Simulation summary

At the revTPSS level, CdZnO2 (P4/mmm) (remark: doubtful) shows an electronic density of states near the Fermi level (within about 0.2 eV) of 0.047 states/eV per atom. At the DFT (PBEsol) level, a two-dimensional structure of Se4SnTa (εxx = +3%, other strain components zero, x ∥ shortest lattice vector) shows an electronic density of states near the Fermi level (within about 0.2 eV) of 0.447 states/eV per atom, an energy relative to the unstrained structure of 6.186 meV per atom and a σ2D (uniaxial, tensile positive) of 1.447 N/m. At the DFT (PBEsol) level, monoclinic AuBi2PdSn6 (P2) (remark: doubtful) shows an electronic density of states near the Fermi level (within about 0.2 eV) of 0.385 states/eV per atom. According to WC, trigonal Au3CuSn4 (P-3m1) (under uniaxial strain of +2.4% in the [1-100] direction) has an electronic density of states near the Fermi level (within about 0.2 eV) of 0.346 states/eV per atom. According to DFT (PBE), hexagonal ordered W0.8Mo0.2N (P-6m2) (under biaxial strain of +2% in the (0001) plane, other dimensions fixed) has an electronic density of states near the Fermi level (within about 0.2 eV) of 0.564 states/eV per atom, an energy relative to the unstrained structure of 20.16 meV per atom and an average in-plane stress (tensile positive) of 14.71 GPa. At the DFT (PBE) level, orthorhombic GaMn2Si (Pmn21) (ferromagnetically ordered) shows an electronic density of states near the Fermi level (within about 0.2 eV) of 0.759 states/eV per atom, a spin polarisation near the Fermi level of -26.84 % and a max. atomic spin moment ms of 2.253 μ_B. At the DFT (PBE) level, rhombohedral AuCoIn4 (R-3m) (-2.4% equibiaxial strain in (10-10)) shows an electronic density of states near the Fermi level (within about 0.2 eV) of 0.583 states/eV per atom, an energy relative to the unstrained structure of 8.797 meV per atom and an average in-plane stress (tensile positive) of -2.628 GPa. According to DFT (LDA), hexagonal AlBe (P-6m2) (at 12 gigapascals) has an electronic density of states near the Fermi level (within about 0.2 eV) of 0.384 states/eV per atom and a mean Fermi velocity ⟨vF⟩ of 11.28 10⁵ m/s. At the WC level, a two-dimensional structure of ClOV shows an electronic density of states near the Fermi level (within about 0.2 eV) of 0.880 states/eV per atom, a spin polarisation near the Fermi level of 100 % and a max. atomic spin moment ms of 1.820 μ_B. According to DFT (r2SCAN), orthorhombic NbSi4Ti (F222) (under uniaxial strain of +0.8% in the [100] direction) has an electronic density of states near the Fermi level (within about 0.2 eV) of 0.237 states/eV per atom. According to revTPSS, orthorhombic Co2InNi (Cmmm) has an electronic density of states near the Fermi level (within about 0.2 eV) of 1.308 states/eV per atom, a mean Fermi velocity ⟨vF⟩ of 2.099 10⁵ m/s, a spin polarisation near the Fermi level of -71.62 % and a max. atomic spin moment ms of 1.281 μ_B. According to DFT (LDA), BiNbSe4 (P-4m2) (remark: doubtful) has an electronic density of states near the Fermi level (within about 0.2 eV) of 0.344 states/eV per atom.